Compound	Space group	Case	Functional	Remark	E_form [eV]
MoTiTe4	P-6m2	neutral Mo vacancy, 24-atom cell, from the pure elements	MACE-MPA-0 (machine-learned potential)	doubtful: it includes the strain energy of another functional's geometry	2.0
ScPt5P	P4/mmm	neutral Pt-on-Sc antisite, 28-atom cell, from the pure elements	DFT-PBEsol	-	5.2